Computed values

According to DFT (r2SCAN), an O atom (bonded to 4 In at 2.13 to 2.31 Å) in amorphous In-Ga oxide (In:Ga = 3:1) (defect-free, quenched sample 7) (remark: such values missed their lab check; a learned potential made the glass; the sign means little, as η is near 1) has a quadrupole coupling C_Q of ¹⁷O of -1.90 MHz and a field-gradient asymmetry η of 0.94.
At the LAK on r2SCAN geometries level, an O atom (bonded to 1 In, 1 Ga and 1 Zn; 2.93 Å from the defect) at interstitial H (charge -1; as a hydroxyl; nearest metals Zn at 2.5 Å, Zn at 2.6 Å, In at 2.8 Å, Ga at 3.0 Å and In at 3.2 Å) in amorphous In-Ga-Zn oxide (In:Ga:Zn = 2:1:3) (remark: such values missed their lab check; a learned potential made the glass; it may ionize in a larger cell; metals trap two of the electrons, and in HSE06 such forms are almost never as stable as charge +1; includes a lasting rearrangement of the glass) shows a quadrupole coupling C_Q of ¹⁷O of 4.36 MHz.
At the DFT (r2SCAN) level, an O atom (bonded to 1 In and 2 Ga; 1.98 Å from the defect) at interstitial H (charge -1; as a hydroxyl; nearest metals Ga at 2.5 Å, In at 2.5 Å, In at 2.9 Å, In at 2.9 Å and Ga at 2.9 Å) in non-crystalline In-Ga oxide of metal composition In:Ga = 2:1 (remark: such values missed their lab check; a learned potential made the glass; metals trap two of the electrons, and in HSE06 such forms are almost never as stable as charge +1; includes a lasting rearrangement of the glass) shows a quadrupole coupling C_Q of ¹⁷O of 3.86 MHz and a field-gradient asymmetry η of 0.10.
According to DFT (r2SCAN), an O atom (bonded to 2 Ga and 1 Zn; 2.46 Å from the defect) at interstitial H (charge -1; as H on metal; nearest metals Zn at 1.6 Å, Ga at 1.7 Å, Zn at 3.0 Å, Ga at 3.2 Å and In at 3.3 Å) in a-InGaZnO4 model prepared by cooling at 3 K/ps (remark: such values missed their lab check; a learned potential made the glass; usually not the lowest form at this charge) has a quadrupole coupling C_Q of ¹⁷O of -4.36 MHz and a field-gradient asymmetry η of 0.47.
At the DFT (r2SCAN) level, an O atom (bonded to 2 Ga and 1 Zn; 2.95 Å from the defect) at an O vacancy (charge +2; the missing O was bonded to 2 Ga and 1 Zn; nearest metals Zn at 2.6 Å, Zn at 3.0 Å, Ga at 3.1 Å, Ga at 3.2 Å and Ga at 3.6 Å) in non-crystalline Ga-Zn oxide of metal composition Ga:Zn = 2:1 (remark: such values missed their lab check; a learned potential made the glass) shows a quadrupole coupling C_Q of ¹⁷O of -6.04 MHz and a field-gradient asymmetry η of 0.66.
At the DFT (r2SCAN) level, an O atom (bonded to 4 In at 2.13 to 2.34 Å) in non-crystalline In-Zn oxide of metal composition In:Zn = 1:1 (defect-free, melt-quenched sample 6) (remark: such values missed their lab check; a learned potential made the glass) shows a quadrupole coupling C_Q of ¹⁷O of -2.86 MHz and a field-gradient asymmetry η of 0.18.
According to HSE06 on r2SCAN geometries, an O atom (bonded to 1 In and 2 Ga at 1.82 to 2.28 Å) in a-InGaZnO (In:Ga:Zn = 1:2:1) (defect-free, melt-quenched sample 6) (remark: such values missed their lab check; a learned potential made the glass) has a quadrupole coupling C_Q of ¹⁷O of 4.50 MHz.
According to HSE06 on r2SCAN geometries, an O atom (bonded to 2 In and 2 Zn; 2.97 Å from the defect) at an O vacancy holding one H (charge +1; as H on metal; the missing O was bonded to 3 In and 1 Zn; nearest metals In at 2.1 Å, In at 2.2 Å, Zn at 2.6 Å, In at 2.7 Å and Zn at 2.9 Å) in a-InGaZnO (In:Ga:Zn = 3:1:1) (remark: such values missed their lab check; a learned potential made the glass) has a quadrupole coupling C_Q of ¹⁷O of 3.34 MHz.
At the HSE06 on r2SCAN geometries level, an O atom (bonded to 4 Zn; 2.93 Å from the defect) at an O vacancy holding two H (charge +2; as one H on metal and a hydroxyl; the missing O was bonded to 4 Zn; nearest metals Zn at 1.7 Å, Zn at 2.0 Å, Zn at 2.2 Å, Zn at 2.6 Å and In at 3.1 Å) in non-crystalline In-Zn oxide of metal composition In:Zn = 1:5 (remark: such values missed their lab check; a learned potential made the glass; includes a lasting rearrangement of the glass; the sign means little, as η is near 1) shows a quadrupole coupling C_Q of ¹⁷O of 2.21 MHz.
At the HSE06 on r2SCAN geometries level, an O atom (of a hydroxyl; neighbours Zn at 1.92 Å (which has 3 O), Zn at 1.96 Å (4 O), Zn at 2.38 Å (6 O); H at 0.977 Å; 0.98 Å from the defect) at interstitial H (charge -1; as a hydroxyl; nearest metals Zn at 2.4 Å, Zn at 2.5 Å, Ga at 2.6 Å, Ga at 2.7 Å and Zn at 2.7 Å) in amorphous Ga-Zn oxide (Ga:Zn = 1:1) (remark: such values missed their lab check; a learned potential made the glass; metals trap two of the electrons; includes a lasting rearrangement of the glass) shows a quadrupole coupling C_Q of ¹⁷O of -5.17 MHz and a field-gradient asymmetry η of 0.46.
According to HSE06 on r2SCAN geometries, an O atom (bonded to 1 In, 1 Ga and 1 Zn; 3.28 Å from the defect) at interstitial H (charge -1; as a hydroxyl; nearest metals Ga at 2.3 Å, Zn at 2.6 Å, Ga at 2.6 Å, In at 2.8 Å and Zn at 2.9 Å) in amorphous In-Ga-Zn oxide (In:Ga:Zn = 1:4:1) (remark: such values missed their lab check; a learned potential made the glass; metals trap two of the electrons, and in HSE06 such forms are almost never as stable as charge +1; includes a lasting rearrangement of the glass) has a quadrupole coupling C_Q of ¹⁷O of 5.73 MHz.
According to HSE06 on r2SCAN geometries, an O atom (neighbours Zn at 1.95 Å (which has 3 O), Zn at 1.98 Å (4 O), Zn at 2.10 Å (3 O), In at 2.22 Å (6 O), Zn at 2.41 Å (4 O); 2.23 Å from the defect) at an O vacancy with one H 3.7 Å away (charge -1; as H on metal; the missing O was bonded to 4 Zn; the metals nearest to the vacant site are Zn at 1.3 Å, Zn at 1.7 Å, Zn at 1.7 Å, Zn at 2.8 Å and In at 3.3 Å) in non-crystalline In-Zn oxide of metal composition In:Zn = 1:3 (remark: such values missed their lab check; a learned potential made the glass; it may ionize in a larger cell; metals trap two of the electrons, and in HSE06 such forms are almost never as stable as charge +1; includes a lasting rearrangement of the glass; the sign means little, as η is near 1) has a quadrupole coupling C_Q of ¹⁷O of -1.94 MHz and a field-gradient asymmetry η of 0.91.